Compound & Symmetry & System & Theory & Remark & Result \\
\hline
monoclinic ZrHfS₃Te & Cm & 2D sheet, thickness of 3 layers & DFT (LDA) & - & electronic density of states near the Fermi level (within about 0.2 eV) 0.118 states/eV per atom \\
orthorhombic TiVO₄(100) slab & Cmmm & 6.5 Å thick film & DFT-PBE & - & surface energy σ 0.2 J/m2 \\
monoclinic MoW₂S₆ & Cm & 2D sheet, thickness of 2 layers & SevenNet-l3i5+D3(BJ) (machine-learned potential) & - & cleaving energy 0.6 J/m2 \\
rhombohedral Mo₄Se₇S & R3m & 2D sheet, 1L nanosheet & r²SCAN+D3(BJ) & - & computed min. direct gap 1.587 eV \\
Ga2Al2N3P & Pmm2 & neutral N vacancy (site 2 of 3), 32-atom cell, from the pure elements & DFT (LDA) & - & ΔE_f 4.1 eV \\
rhombohedral ZrSrO₂(112̄0) slab & R3m & 7.3 Å thick film & DFT-HSE06 & doubtful & computed band-gap energy 0.3 eV \\
Pt2TeSSe2 & - & sheet & DFT-PBE & doubtful: it includes the strain energy of another functional's geometry & alloy formation energy referenced to the corresponding PtSSe and PtTeSe sheets -4.346 meV atom⁻¹ \\
VTiS₂ & - & (010)-cut slab, around 12 Å in thickness, indices relative to the ordered structure's axes, outermost Ti exchanged for Hf & DFT-r2SCAN & - & electronic density of states near the Fermi level (within about 0.2 eV) 0.613 states/eV per atom \\